First-principles data

According to LAK on r²SCAN geometries, an In atom (bonded to 6 O at 2.05 to 2.42 Å) in InGaZnO4 (amorphous, low density, 5.53 g/cm³) (defect-free, quenched sample 5) (remark: such values missed their lab check, which had only other elements; a learned potential made the glass) has a C_Q (e²qQ/h) of ¹¹⁵In of 171 MHz.